Computed values

Within r²SCAN, a (110)-oriented surface of Ni2GaO4 (Fd-3m) (a half-occupied layer of O termination above a half-occupied layer of NiO and NiGaO2) is found to have an isotropic part of the surface stress tensor (positive for tension) of -0.2 N/m.
A (100)-oriented surface of NdNiGa2 (Cmmm) (NdNiGa2 termination above NdNiGa2) was studied in r²SCAN, where its isotropic part of the surface stress tensor (positive for tension) equals 1.4 N/m.
Within r²SCAN, the (0001) surface of YbCuPb (P63/mmc) (ending in half a plane of Yb over CuPb) is found to have an isotropic part of the surface stress tensor (positive for tension) of 0.1 N/m.
A (010)-oriented surface of Ba8Ni6N7 (C2/c) (2 Ba termination above 2 N) was studied in r²SCAN, where its isotropic part of the surface stress tensor (positive for tension) equals 0.8 N/m.
Within r²SCAN, the (11-21) surface of TaV2B6 (P6/mmm) (ending in 3 B over TaV2) is found to have an isotropic part of the surface stress tensor (positive for tension) of 5.1 N/m.
Within r²SCAN, a (210)-oriented surface of ZrPdSi (Pnma) (Si termination above Zr) is found to have an isotropic part of the surface stress tensor (positive for tension) of 1.6 N/m.
Within r2SCAN+rVV10, a (001)-oriented surface of C14H16Ag2F6N6O8S2 (C2/m) (O termination above 2 H) is found to have an isotropic part of the surface stress tensor (positive for tension) of 0.2 N/m.
Within r²SCAN, a (110)-oriented surface of YZr4N4 (I4/m) (a half-occupied layer of Y termination above ZrN) is found to have an isotropic part of the surface stress tensor (positive for tension) of 2.1 N/m.
Within r²SCAN, a (111)-oriented surface of VWMo2 (Fm-3m) (a half-occupied layer of V termination above Mo) is found to have an isotropic part of the surface stress tensor (positive for tension) of 1.9 N/m.
Within r²SCAN, a (100)-oriented surface of Nd2Ni2In (P4/mbm) (Nd termination above Ni) is found to have an isotropic part of the surface stress tensor (positive for tension) of 1.0 N/m.
A (110)-oriented surface of Al8Ge (I4/mmm) (a half-occupied layer of Al2Ge termination above 3 Al) was studied in r²SCAN, where its isotropic part of the surface stress tensor (positive for tension) equals 1.6 N/m.
Within r²SCAN, the (100) surface of TiW (Fd-3m) (ending in TiW over TiW) is found to have an isotropic part of the surface stress tensor (positive for tension) of 1.7 N/m.